Computed values

When a nanosheet of GeBiSbSe4 is calculated with DFT-PBEsol, the VBM depth below vacuum is 5.4 eV.
We ran DFT-r2SCAN on tetragonal ZrCuSi2 in P4/nmm and found that its frequency of the lowest Γ-point optical mode (negative values denote imaginary frequencies) is 142.3 cm^-1.
We ran PET-OMat-S (machine-learned potential) on a nanosheet of Sb2S3 (diantimony trisulfide) and found that its frequency of the lowest Γ-point optical mode (negative values denote imaginary frequencies) is 46.18 cm^-1.
When tetragonal KCsClI in P4/mmm (P = 2 GPa) is calculated with WC, the theoretical bandgap is 4.3 eV.
We ran DFT-PBE on rhombohedral Pb3Ge2Se5 in R-3m (P = 0.5 GPa) and found that its atomic volume is 27 Å^3/atom.
When monoclinic WMo3Te8 in Pm (uniaxially strained by +1% along [010]) is calculated with PBE+D3(BJ), the length of lattice vector a is 6.297 angstrom, the b is 3.510 angstrom, the lattice constant c is 13.31 angstrom, the D_calc is 8.443 g cm⁻³, the mean nearest-neighbour (NN) spacing is 2.736 angstrom and the shortest bond length from Mo to its first coordination sphere is 2.700 angstrom.
We ran DFT-r2SCAN on monoclinic SrZn2N2 in P2/m (uniaxially strained by +1.6% along [100]) and found that its atomic volume is 15 Å^3/atom.
When hexagonal AgCl (silver monochloride) in P6_3mc is calculated with DFT-PBEsol, the theoretical min. direct gap is 1.048 eV. In the lab, AgCl (Fm-3m) shows a smallest direct gap of 5.15 eV.
We ran DFT-r2SCAN on monoclinic Si5C3 in Pm (under uniaxial strain of +2% in the [100] direction, other dimensions fixed) and found that its DOS within ~0.2 eV of EF is 0.127 states/eV per atom, its strain energy per atom is 5.384 meV atom⁻¹ and its uniaxial stress σ (positive in tension) is 6.622 GPa.
We ran HSE06@PBE on trigonal In8Te3Se3S2 in P3m1 (uniaxially strained by +2.4% along [1-100]) (remark: doubtful: the gap is so narrow that the bands may be crossed or inverted) and found that its theoretical bandgap is 0.0 eV.
When InGaP2 in Cm (+1.5% uniaxial strain along [100], other dimensions held) is calculated with DFT-PBEsol, the reciprocal of the direction-averaged inverse hole effective mass is 0.160 mₑ.
When rhombohedral ScGa2AlO6 in R3 (uniaxially strained by -1.2% along [0001]) is calculated with DFT-PBEsol (remark: doubtful), the reciprocal of the direction-averaged inverse hole effective mass is 2.289 mₑ.
When tetragonal Sr2TiRuO6 in P4/mmm ((001) biaxial strain, ε = -0.75%) is calculated with DFT-PBEsol (remark: doubtful), the net magnetic moment μ is 0.1 μB per atom.
We ran AM05+U on rhombohedral Li2MnV3O8 in R3m (R3 starting model, optimized at 2 GPa) and found that its largest atomic spin magnetic moment is 4.486 μB.
When tetragonal RuNiGe2 in P4/mmm ((001) biaxial strain, ε = +1.5%) is calculated with DFT-PBE, the strain perpendicular to the (001) plane is -1.788 %.
When trigonal Na2Co2B2O7 in P-31c is calculated with PBE+U, the largest atomic spin magnetic moment is 3.020 μB.